DFT results

crystal; case; method; remark; intensity-weighted ⟨ν̃_harm⟩ [cm-1]
α-cristobalite SiO₂(101) slab bearing 4.9 single silanols (≡Si-OH) per square nanometer of surface; "band of the symmetric C-H stretch of CH2 bonded to C and N (mixed with the symmetric C-H stretch of CH3 bonded to C; 2 modes per cell) at the reacting site after the step O-SiMe3* + SiH2(NEt2)2 → O-SiH2(NEt2)* + SiMe3(NEt2) (earlier: SiMe3(NMe2) binds at O-H and loses NMe2 as HNMe2), 1.6 nm² cell"; rev-vdW-DF2; "such values missed their lab check in r2SCAN+rVV10; the product may have lower forms"; 2940